Nb1 Sb4 V1 in Cm | r²SCAN | electron occupation of the 5p subshell per antimony atom: 3.3 | centre of gravity of the occupied Sb 5p states with respect to the Fermi energy: -3.26 eV
Hg3ZrS2F6 in P-3m1 | r²SCAN | electron occupation of the 2p subshell per fluorine atom: 5.6 | occupied F 2p band centre relative to the VBM: -2.35 eV
Au1 Co6 La12 in Im3̄ | r²SCAN | electron occupation of the 5d subshell per lanthanum atom: 2.3 | centre of gravity of the occupied La 5d states with respect to the Fermi energy: -1.50 eV | electron occupation of the 4f subshell per lanthanum atom: 0.2 | centre of gravity of the occupied La 4f states with respect to the Fermi energy: -1.21 eV | electron occupation of the 3d subshell per cobalt atom: 7.9 | centre of gravity of the occupied Co 3d states with respect to the Fermi energy: -1.72 eV
Ca1 La2 Mg1 N1 in P4/mmm | r2SCAN+rVV10 | electron occupation of the 5d subshell per lanthanum atom: 2.3 | centre of gravity of the occupied La 5d states with respect to the Fermi energy: -1.33 eV | electron occupation of the 4f subshell per lanthanum atom: 0.2 | centre of gravity of the occupied La 4f states with respect to the Fermi energy: -1.60 eV | electron occupation of the 2p subshell per nitrogen atom: 4.2 | centre of gravity of the occupied N 2p states with respect to the Fermi energy: -2.69 eV
Ra4CaCl10 in I4/m | r2SCAN+rVV10 | electron occupation of the 3p subshell per chlorine atom: 5.8 | occupied Cl 3p band centre relative to the VBM: -0.93 eV
Al3 C3 Mo4 Ti2 in C2/c | r²SCAN | electron occupation of the 3d subshell per titanium atom: 2.9 | centre of gravity of the occupied Ti 3d states with respect to the Fermi energy: -2.67 eV | electron occupation of the 4d subshell per molybdenum atom: 5.2 | centre of gravity of the occupied Mo 4d states with respect to the Fermi energy: -3.42 eV | electron occupation of the 3p subshell per aluminum atom: 2.2 | centre of gravity of the occupied Al 3p states with respect to the Fermi energy: -3.37 eV
Al2 Mn1 Ti8 in Immm | r²SCAN | electron occupation of the 3d subshell per titanium atom: 2.9 | centre of gravity of the occupied Ti 3d states with respect to the Fermi energy: -1.35 eV | electron occupation of the 3d subshell per manganese atom: 6.0 | centre of gravity of the occupied Mn 3d states with respect to the Fermi energy: -1.84 eV | electron occupation of the 3p subshell per aluminum atom: 2.7 | centre of gravity of the occupied Al 3p states with respect to the Fermi energy: -2.26 eV
ordered Ba₀.₅Sr₀.₅Ni₂Ge in P6̄m2 | r²SCAN | electron occupation of the 4p subshell per germanium atom: 3.6 | centre of gravity of the occupied Ge 4p states with respect to the Fermi energy: -3.38 eV
Fe1 Hf1 Ir1 Ti1 in F4̄3m | r²SCAN | electron occupation of the 5d subshell per iridium atom: 7.9 | centre of gravity of the occupied Ir 5d states with respect to the Fermi energy: -3.86 eV
La1 Ni1 Zn4 in P6̄m2 | r²SCAN | electron occupation of the 3d subshell per zinc atom: 10 | centre of gravity of the occupied Zn 3d states with respect to the Fermi energy: -7.48 eV
Ag7 Al2 Au2 in C2/m | r²SCAN | electron occupation of the 4d subshell per silver atom: 9.8 | centre of gravity of the occupied Ag 4d states with respect to the Fermi energy: -4.90 eV | electron occupation of the 5d subshell per gold atom: 9.6 | centre of gravity of the occupied Au 5d states with respect to the Fermi energy: -5.34 eV | electron occupation of the 3p subshell per aluminum atom: 2.6 | centre of gravity of the occupied Al 3p states with respect to the Fermi energy: -3.88 eV
Ba2 O6 Pu1 Ti1 in Fm3̄m | r2SCAN+U | electron occupation of the 5p subshell per barium atom: 5.9 | occupied Ba 5p band centre relative to the VBM: -11.75 eV | electron occupation of the 6d subshell per plutonium atom: 1.6 | occupied Pu 6d band centre relative to the VBM: -3.56 eV | electron occupation of the 5f subshell per plutonium atom: 4.8 | occupied Pu 5f band centre relative to the VBM: -1.32 eV
Cr3 F19 Sr5 in P1 | r2SCAN+U | electron occupation of the 3d subshell per chromium atom: 3.9 | occupied Cr 3d band centre relative to the VBM: -2.15 eV | electron occupation of the 2p subshell per fluorine atom: 5.7 | occupied F 2p band centre relative to the VBM: -3.55 eV
Hf1 O6 V2 in Cm | r2SCAN+U | electron occupation of the 5d subshell per hafnium atom: 1.6 | occupied Hf 5d band centre relative to the VBM: -4.94 eV | electron occupation of the 3d subshell per vanadium atom: 2.9 | occupied V 3d band centre relative to the VBM: -3.78 eV | electron occupation of the 2p subshell per oxygen atom: 4.9 | occupied O 2p band centre relative to the VBM: -4.10 eV
TaCoIr in C2/m | r²SCAN | electron occupation of the 5d subshell per tantalum atom: 4.0 | centre of gravity of the occupied Ta 5d states with respect to the Fermi energy: -3.37 eV | electron occupation of the 3d subshell per cobalt atom: 7.7 | centre of gravity of the occupied Co 3d states with respect to the Fermi energy: -2.34 eV | electron occupation of the 5d subshell per iridium atom: 7.9 | centre of gravity of the occupied Ir 5d states with respect to the Fermi energy: -3.69 eV
ordered Au₂Ga₀.₅Al₀.₅ in P4/mmm | r²SCAN | electron occupation of the 3p subshell per aluminum atom: 2.4 | centre of gravity of the occupied Al 3p states with respect to the Fermi energy: -4.67 eV
Al1 H8 N4 Rb1 in P4/n | r2SCAN+rVV10 | electron occupation of the 1s subshell per hydrogen atom: 0.4 | occupied H 1s band centre relative to the VBM: -6.01 eV
La4Ru2Ag in Cc | r²SCAN | electron occupation of the 4d subshell per silver atom: 9.7 | centre of gravity of the occupied Ag 4d states with respect to the Fermi energy: -5.20 eV
C13H9Cu2N3O4 in Pc | r2SCAN+rVV10 | electron occupation of the 2p subshell per nitrogen atom: 3.5 | occupied N 2p band centre relative to the VBM: -5.25 eV | electron occupation of the 1s subshell per hydrogen atom: 0.6 | occupied H 1s band centre relative to the VBM: -6.74 eV
B1 Ba1 Ir2 Zn2 in P4/mmm | r²SCAN | electron occupation of the 2p subshell per boron atom: 2.7 | centre of gravity of the occupied B 2p states with respect to the Fermi energy: -4.47 eV
Al11 Ca1 Fe1 in C2/m | r²SCAN | electron occupation of the 3d subshell per iron atom: 7.0 | centre of gravity of the occupied Fe 3d states with respect to the Fermi energy: -2.24 eV | electron occupation of the 3p subshell per aluminum atom: 2.2 | centre of gravity of the occupied Al 3p states with respect to the Fermi energy: -4.22 eV
Al1 Mg1 Sc2 in P4/mmm | r²SCAN | electron occupation of the 3d subshell per scandium atom: 2.0 | centre of gravity of the occupied Sc 3d states with respect to the Fermi energy: -1.25 eV | electron occupation of the 3p subshell per aluminum atom: 2.8 | centre of gravity of the occupied Al 3p states with respect to the Fermi energy: -2.09 eV
KAg3Cd(CN)6 in P312 | r²SCAN | electron occupation of the 2p subshell per carbon atom: 2.5 | occupied C 2p band centre relative to the VBM: -3.44 eV | electron occupation of the 2p subshell per nitrogen atom: 3.7 | occupied N 2p band centre relative to the VBM: -3.42 eV
C₁₅H₁₂ClN₃O₄ in Cc | r2SCAN+rVV10 | electron occupation of the 2p subshell per nitrogen atom: 2.9 | occupied N 2p band centre relative to the VBM: -5.94 eV | electron occupation of the 3p subshell per chlorine atom: 5.0 | occupied Cl 3p band centre relative to the VBM: -3.55 eV